Computed values

With HSE06-D3(BJ)//r2SCAN+rVV10, we obtain for a neutral In atom on Ge's site in hydrogen-covered germanium (110) surface (surface supercell of 1.36 nm²) (remark: r2SCAN+rVV10 missed its lab check) a surface segregation energy from the 6th atomic layer, negative if favorable of 0.18 eV, a segregation energy from the sixth atomic layer to the second atomic layer, negative if favourable of -0.01 eV, an E(layer 3) − E(layer 6) of 0.02 eV, a fourth-layer segregation energy, referenced to the sixth layer, negative if favourable of -0.02 eV and a segregation energy from the sixth atomic layer to the top atomic layer, with that site's H released to the gas as ½ H2 (negative if favourable) of -0.37 eV.

With ωB97M-V//r2SCAN+rVV10, we obtain for a neutral Bi atom on As's site in clean InAs (110) (surface supercell of 1.57 nm²) (remark: r2SCAN+rVV10 missed its lab check) a surface segregation energy from the 6th atomic layer, negative if favorable of -0.66 eV, a segregation energy from the sixth atomic layer to the second atomic layer, negative if favourable of -0.07 eV, an E(layer 3) − E(layer 6) of -0.12 eV and a fourth-layer segregation energy, referenced to the sixth layer, negative if favourable of -0.01 eV.

With rev-vdW-DF2//r2SCAN+rVV10, we obtain for a neutral As atom on Sb's site in clean GaSb (110) (surface supercell of 1.58 nm²) (remark: r2SCAN+rVV10 missed its lab check) a surface segregation energy from the 6th atomic layer, negative if favorable of 0.11 eV, a segregation energy from the sixth atomic layer to the second atomic layer, negative if favourable of -0.02 eV, an E(layer 3) − E(layer 6) of 0.05 eV and a fourth-layer segregation energy, referenced to the sixth layer, negative if favourable of -0.01 eV.

Calculations on a neutral As atom on N's site in clean AlN (10-10) (surface supercell of 1.23 nm²) with rev-vdW-DF2//r2SCAN+rVV10 (remark: r2SCAN+rVV10 missed its lab check) yield a surface segregation energy from the 6th atomic layer, negative if favorable of -3.92 eV, a segregation energy from the sixth atomic layer to the second atomic layer, negative if favourable of -1.38 eV and a fourth-layer segregation energy, referenced to the sixth layer, negative if favourable of -0.12 eV.

Calculations on a neutral Sn atom on In's site in clean InSb (110) (surface supercell of 1.80 nm²) with r2SCAN+rVV10 (remark: this method missed its lab check) yield a surface segregation energy from the 6th atomic layer, negative if favorable of -0.54 eV, a segregation energy from the sixth atomic layer to the second atomic layer, negative if favourable of -0.10 eV, an E(layer 3) − E(layer 6) of -0.09 eV and a fourth-layer segregation energy, referenced to the sixth layer, negative if favourable of -0.01 eV.

With HSE06-D3(BJ)//r2SCAN+rVV10, we obtain for a neutral N atom on P's site in clean GaP (110) (surface supercell of 1.25 nm²) (remark: r2SCAN+rVV10 missed its lab check) a surface segregation energy from the 6th atomic layer, negative if favorable of -0.35 eV, a segregation energy from the sixth atomic layer to the second atomic layer, negative if favourable of -0.31 eV, an E(layer 3) − E(layer 6) of 0.07 eV and a fourth-layer segregation energy, referenced to the sixth layer, negative if favourable of -0.03 eV.